Computed values

| Crystal | Symmetry | observed | Functional | Result |
|---|---|---|---|---|
| rock salt CaO | - | smallest direct gap 6.88 eV (NaCl type, single crystal, 2 K, direct gap at X point), density 3.3 g/cm³ (lime, cubic) | PBE0 | computed smallest direct gap 6.48 eV; ρ 3.37 g/cc |
| Ge1 O2 Sn1 | #2 | - | HSE06 | computed smallest direct gap 2.23 eV |
| F6 Hf1 Rb2 | #164 | - | HSE06 | computed smallest direct gap 9.55 eV |
| alpha-rhombohedral B | - | B (amorphous): smallest direct gap 2.08 eV (298 K, onset of direct absorption, tentative assignment, 0.37 um film, optical absorption) | HSE06 | computed smallest direct gap 2.50 eV |
| LaScSe3 | Pnma | - | HSE06 | computed smallest direct gap 2.26 eV |
| F6 Pb1 Th1 | #11 | - | HSE06 | computed smallest direct gap 6.86 eV |
| KMgH3 | Pm-3m | - | HSE06 | computed smallest direct gap 5.85 eV |
| Ba2CdF6 | Immm | - | r2SCAN | computed smallest direct gap 5.49 eV |
| Ge1 O1 | #62 | - | HSE06 | computed smallest direct gap 2.36 eV |
| wurtzite AlSb | - | AlSb (zincblende, F-43m): smallest direct gap 2.3 eV (0 K, at zone centre) | HSE06 | computed smallest direct gap 1.62 eV |
| O4 Rb4 Ti1 | #2 | - | HSE06 | computed smallest direct gap 4.40 eV |
| InTiSBr5 | Pc | - | HSE06 | computed smallest direct gap 2.64 eV |